the AlNbO4 (010) surface [P21212, No. 18] (9.9 Å thick film) was studied in HSE06, where its calculated smallest direct gap equals 3.971 eV.
Within HSE06, V_Nb⁰ (16-fold site) in Be3Nb [R-3m, No. 166] (periodic cell with 48 atoms) is found to have a mean density of states in a window of roughly ±0.4 eV centred on E_F of 0.263 states/eV per atom.